Calculated properties

[PBE] ZnAuGe₂ (Pmn2₁), (100) slab, 8.0 Å thick layer: ⟨dNN⟩ = 2.585 Å, separation of the film's two opposite outermost atomic planes = 6.613 Å, minimum nearest-neighbour distance = 2.556 Å
[PET-OMat-S (machine-learned potential)] La₃Sc (Imm2): bulk modulus K = 27 GPa
[PBEsol] Sc₂Cd₂InGaC₄ (I4̄2m): V/N = 15.9 Å³ per atom
[PBE] MoAlB MAB phase, (001) slab, 7.7 Å thick layer: density of states within about 0.2 eV of the Fermi energy = 0.498 states/eV per atom